[r²SCAN] RuCoZr2 (P4/mmm, no. 123): reflectance (λ = 450 nm) = 52 %, reflectance (λ = 550 nm) = 49 %, reflectance (λ = 633 nm) = 49 %, reflectance (λ = 650 nm) = 49 %
[r²SCAN+rVV10] La6CP2Se3 (C2/m): reflectance (λ = 450 nm) = 27 %, reflectance (λ = 550 nm) = 25 %, reflectance (λ = 633 nm) = 20 %, reflectance (λ = 650 nm) = 19 %
[r²SCAN] Sn2Pd8Zr (C2/m, no. 12): reflectance (λ = 450 nm) = 54 %, reflectance (λ = 550 nm) = 56 %, reflectance (λ = 633 nm) = 54 %, reflectance (λ = 650 nm) = 54 %
[r²SCAN] LaSiAs3 (Pbca): reflectance (λ = 450 nm) = 34 %, reflectance (λ = 550 nm) = 28 %, reflectance (λ = 633 nm) = 25 %, reflectance (λ = 650 nm) = 25 %